Computed values

AlSeI (Pnma)
functional: DFT-HSE06
calculated bandgap energy: 2.56 eV

AlWMn2 (Fm-3m)
functional: DFT-r2SCAN
largest atom-resolved magnetic moment: 3.23 μB
saturation magnetic polarisation J_s: 1.05 T
modulus of the electron spin polarization P(E_F): 4 %
energy of the lowest non-ferromagnetic order relative to the ferromagnetic state: 117 meV per magnetic atom